[HSE06 hybrid DFT] hexagonal La2O3 [P-3m1], F on O's site next to Hf on La's site, in its lowest form at each charge (remark: not checked against measurements): variation in defect formation energy with Fermi level at the top of the valence band, charge state +2, isotropic volume change of -1.5% = -56 meV, variation in defect formation energy with Fermi level at the top of the valence band, charge state +2, isotropic volume change of +1.5% = 43 meV, change in defect formation energy at -2% biaxial strain in the (001) plane for charge state +2, with the Fermi level at the VBM = -76 meV, change in defect formation energy at +2% biaxial strain in the (001) plane for charge state +2, with the Fermi level at the VBM = 210 meV, change in defect formation energy at -1% strain under uniaxial stress along [100] for charge state +2, most favorable orientation, Fermi level at the VBM = 20 meV, change in defect formation energy at +1% strain under uniaxial stress along [100] for charge state +2, most favorable orientation, Fermi level at the VBM = 20 meV
[HSE06 hybrid DFT] corundum (Al2O3), substitutional C on the O site neighboring substitutional F on the O site, most stable configuration of each charge state (remark: the spin is unsure; the supercell may bias an open shell's anisotropy; not checked against measurements): variation in defect formation energy with Fermi level at the top of the valence band, charge state +1, isotropic volume change of -1.5% = 169 meV, variation in defect formation energy with Fermi level at the top of the valence band, charge state +1, isotropic volume change of +1.5% = -168 meV, change in defect formation energy at -2% biaxial strain in the (001) plane for charge state +1, with the Fermi level at the VBM = 311 meV, change in defect formation energy at +2% biaxial strain in the (001) plane for charge state +1, with the Fermi level at the VBM = -148 meV, change in defect formation energy at -1% strain under uniaxial stress along [100] for charge state +1, most favorable orientation, Fermi level at the VBM = 55 meV, change in defect formation energy at +1% strain under uniaxial stress along [100] for charge state +1, most favorable orientation, Fermi level at the VBM = -28 meV
[HSE06 hybrid DFT] β-N4Si3 [P6_3/m], substitutional C on the Si site neighboring substitutional Ti on the Si site, most stable configuration of each charge state (remark: not checked against measurements): formation energy relative to the unstrained crystal at -1.5% hydrostatic volume strain, defect charge 0 = -119 meV, formation energy relative to the unstrained crystal at +1.5% hydrostatic volume strain, defect charge 0 = 111 meV, formation energy at -2% (001) biaxial strain relative to the unstrained crystal, q = 0 = -347 meV, formation energy at +2% (001) biaxial strain relative to the unstrained crystal, q = 0 = 245 meV, change in defect formation energy at -1% strain under uniaxial stress along [100] for charge state 0, most favorable orientation = -92 meV, change in defect formation energy at +1% strain under uniaxial stress along [100] for charge state 0, most favorable orientation = -39 meV
[HSE06 hybrid DFT] baddeleyite-type HfO2, substitutional Ba on the Hf site neighboring substitutional Nb on the Hf site, most stable configuration of each charge state (remark: not checked against measurements): variation in defect formation energy with Fermi level at the top of the valence band, charge state -1, isotropic volume change of -1.5% = 306 meV, variation in defect formation energy with Fermi level at the top of the valence band, charge state -1, isotropic volume change of +1.5% = -325 meV, change in defect formation energy at +2% biaxial strain in the (001) plane for charge state -1, with the Fermi level at the VBM = -708 meV, change in defect formation energy at -1% strain under uniaxial stress along [100], charge state -1, Fermi level at the VBM = 142 meV, change in defect formation energy at +1% strain under uniaxial stress along [100], charge state -1, Fermi level at the VBM = -156 meV
[HSE06 hybrid DFT] low quartz (O2Si), O vacancy neighboring a Si vacancy, most stable configuration of each charge state (remark: the supercell may bias an open shell's anisotropy; depends on the cell's size; not checked against measurements): variation in defect formation energy with Fermi level at the top of the valence band, charge state -1, isotropic volume change of -1.5% = -66 meV, variation in defect formation energy with Fermi level at the top of the valence band, charge state -1, isotropic volume change of +1.5% = 71 meV, change in defect formation energy at -1% strain under uniaxial stress along [100] for charge state -1, most favorable orientation, Fermi level at the VBM = -65 meV, change in defect formation energy at +1% strain under uniaxial stress along [100] for charge state -1, most favorable orientation, Fermi level at the VBM = -106 meV
[HSE06 hybrid DFT] zincblende InP [F-43m], substitutional C on the P site neighboring a P vacancy, most stable configuration of each charge state: variation in defect formation energy with Fermi level at the top of the valence band, charge state +2, isotropic volume change of -1.5% = 14 meV, variation in defect formation energy with Fermi level at the top of the valence band, charge state +2, isotropic volume change of +1.5% = -23 meV, change in defect formation energy at -2% biaxial strain in the (001) plane, most favorable orientation, charge state +2, Fermi level at the VBM = 112 meV, change in defect formation energy at +2% biaxial strain in the (001) plane, most favorable orientation, charge state +2, Fermi level at the VBM = 158 meV, change in defect formation energy at -1% strain under uniaxial stress along [110] for charge state +2, most favorable orientation, Fermi level at the VBM = 99 meV, change in defect formation energy at +1% strain under uniaxial stress along [110] for charge state +2, most favorable orientation, Fermi level at the VBM = 32 meV
[HSE06 hybrid DFT] bixbyite In2O3 [Ia-3], Sn on In's site next to interstitial O, in its lowest form at each charge (remark: not checked against measurements): variation in defect formation energy with Fermi level at the top of the valence band, charge state +1, isotropic volume change of -1.5% = 108 meV, variation in defect formation energy with Fermi level at the top of the valence band, charge state +1, isotropic volume change of +1.5% = -104 meV, change in defect formation energy at -2% biaxial strain in the (001) plane, most favorable orientation, charge state +1, Fermi level at the VBM = 126 meV, change in defect formation energy at +2% biaxial strain in the (001) plane, most favorable orientation, charge state +1, Fermi level at the VBM = -155 meV, change in defect formation energy at -1% strain under uniaxial stress along [110] for charge state +1, most favorable orientation, Fermi level at the VBM = -10 meV, change in defect formation energy at +1% strain under uniaxial stress along [110] for charge state +1, most favorable orientation, Fermi level at the VBM = -77 meV
[HSE06 hybrid DFT] diamond cubic Si [Fd-3m], Se on Si's site next to interstitial H, in its lowest form at each charge: formation energy relative to the unstrained crystal at -1.5% hydrostatic volume strain, defect charge 0 = 73 meV, formation energy relative to the unstrained crystal at +1.5% hydrostatic volume strain, defect charge 0 = -76 meV
[HSE06 hybrid DFT] zincblende AsGa [F-43m], substitutional Ta on the Ga site, most stable configuration of each charge state: variation in defect formation energy with Fermi level at the top of the valence band, charge state +1, isotropic volume change of -1.5% = 61 meV, variation in defect formation energy with Fermi level at the top of the valence band, charge state +1, isotropic volume change of +1.5% = -58 meV, change in defect formation energy at -2% biaxial strain in the (001) plane, most favorable orientation, charge state +1, Fermi level at the VBM = 117 meV, change in defect formation energy at +2% biaxial strain in the (001) plane, most favorable orientation, charge state +1, Fermi level at the VBM = 5 meV, change in defect formation energy at -1% strain under uniaxial stress along [110] for charge state +1, most favorable orientation, Fermi level at the VBM = 68 meV, change in defect formation energy at +1% strain under uniaxial stress along [110] for charge state +1, most favorable orientation, Fermi level at the VBM = 4 meV
[HSE06 hybrid DFT] wurtzite AlN [P63mc], Li on Al's site next to Si on Al's site, in its lowest form at each charge (remark: not checked against measurements): formation energy relative to the unstrained crystal at -1.5% hydrostatic volume strain, defect charge 0 = -14 meV, formation energy relative to the unstrained crystal at +1.5% hydrostatic volume strain, defect charge 0 = 4 meV, formation energy at -2% (001) biaxial strain relative to the unstrained crystal, q = 0 = 66 meV, formation energy at +2% (001) biaxial strain relative to the unstrained crystal, q = 0 = -111 meV, change in defect formation energy at -1% strain under uniaxial stress along [100] for charge state 0, most favorable orientation = 8 meV, change in defect formation energy at +1% strain under uniaxial stress along [100] for charge state 0, most favorable orientation = -29 meV
[HSE06 hybrid DFT] cubic O3Y2 [Ia-3], substitutional Ge on the Y site neighboring substitutional Ge on the Y site, most stable configuration of each charge state (remark: not checked against measurements): formation energy relative to the unstrained crystal at -1.5% hydrostatic volume strain, defect charge 0 = -83 meV, formation energy relative to the unstrained crystal at +1.5% hydrostatic volume strain, defect charge 0 = 58 meV, E_f(ε) − E_f(0) for charge state q = 0, biaxial strain ε = -2% in the (001) plane, most favorable orientation = -206 meV, E_f(ε) − E_f(0) for charge state q = 0, biaxial strain ε = +2% in the (001) plane, most favorable orientation = 0 meV, change in defect formation energy at -1% strain under uniaxial stress along [110] for charge state 0, most favorable orientation = -59 meV, change in defect formation energy at +1% strain under uniaxial stress along [110] for charge state 0, most favorable orientation = -17 meV